{"formula": "an O vacancy with added 2 H near the interface of HfSiO4 on Si(001)", "case": "0.4 Å into the amorphous HfSiO4 from interface 1, the upper (001) face of Si against HfSiO4", "xc": "HSE06 hybrid DFT", "remark": "one site in one model; this method missed its lab check", "isotropic Si-29 hyperfine coupling of the atom with the most spin (charge state +1) [MHz]": -41.2}
{"formula": "H-containing O vacancy near the Al₂O₃ interface with the 4H-SiC(0001) face", "case": "0.8 Å into the amorphous Al2O3 from interface 1, the Si face, (0001), of 4H-SiC against Al2O3", "xc": "HSE06 hybrid DFT", "remark": "one site in one model; this method missed its lab check", "isotropic Si-29 hyperfine coupling of the atom with the most spin (charge state 0) [MHz]": -656.2}